compound  case  functional  remark  result
O vacancy defect near the interface of an amorphous SiO₂ film with a β-Ga₂O₃(2̄01) substrate  3.1 Å into the amorphous SiO2 from interface 2, at a site bonded to 2 Si, Fermi level at the VBM of β-Ga2O3, against O2 molecules  HISS  one site in one model; includes a wider rearrangement of the stack; its rebonding leaves an atom further out short of a bond; not converged with the cell's size; not checked against measurements  formation energy (q = +2) -1.62 eV
vacancy on the Ga site near the interface of Al₂SiO₅ and GaN (0001)  6.1 Å deep into the GaN at interface 1 (Ga-face (0001) GaN vs Al₂SiO₅), site with 4 N neighbours, Fermi energy at the GaN VBM, α-Ga as the Ga reservoir  HISS  one site in one model; a broken-symmetry spin state; a hybrid's energy for a metal is a doubtful reference; not checked against measurements  formation energy (q = +1) 6.69 eV
vacancy on the Ga site near the interface of Al₂O₃ and In₀.₅Ga₀.₅As (110)  1.0 Å into the In0.5Ga0.5As from interface 1, the upper (110) face of In0.5Ga0.5As against Al2O3, at a site bonded to 3 As + 1 O, Fermi level at the VBM of In0.5Ga0.5As, against α-Ga  r2SCAN  one site in one model; the defect moves or rebonds away from this site; includes a wider rearrangement of the stack; not converged with the cell's size; not checked against measurements  formation energy (q = +2) 2.49 eV; formation energy (q = +1) 1.91 eV
an O vacancy in amorphous In-Hf-Zn oxide (In:Hf:Zn = 3:1:2)  mean over sites, Fermi level at the conduction band minimum, against ½O2  HSE06 (relaxed in HSE06)  a learned potential made the glass; not checked against measurements; some of its traps are shallow in r2SCAN, and may ionise in a larger cell; at some sites another trap is over 1 eV lower  defect formation energy, q = 0 3.72 eV
interstitial In near the interface of a-SiO₂ on a-InGaZnO₄ (interface model 2)  0.6 Å into the amorphous SiO2 from interface 1, bonded to 6 O at charge +3, bonded to 6 O at charge +1, Fermi level at the VBM of amorphous InGaZnO4, against tetragonal In  HSE06  one site in one model; a hybrid's energy for a metal is a doubtful reference; not checked against measurements  formation energy (q = +2) -3.97 eV; formation energy (q = +1) -2.24 eV
vacant O site in amorphous In–Sn–Zn oxide (In:Sn:Zn = 1:1:1)  averaged across sites, EF at the CBM, relative to half the O₂ energy  HSE06  a learned potential made the glass; not checked against measurements  defect formation energy, q = +2 2.43 eV
O vacancy near the interface in HfO₂/SiO₂/Si(110)  1.9 Å into the amorphous SiO2 from interface 1, the upper (110) face of Si against SiO2, at a site bonded to 2 Si, Fermi level at the VBM of Si, against O2 molecules  r2SCAN  one site in one model; the defect moves or rebonds away from this site; not converged with the cell's size; not checked against measurements  formation energy (q = +2) 5.85 eV
interstitial O near the Al₂O₃/GaN(0001) interface  2.9 Å into the amorphous Al2O3 from interface 2, the N face, (000-1), of GaN against Al2O3, bonded to 2 Al + 1 O at charge 0, bonded to 4 Al at charge -2, Fermi level at the VBM of GaN, against O2 molecules  HISS  one site in one model; not checked against measurements  formation energy (q = 0) 0.89 eV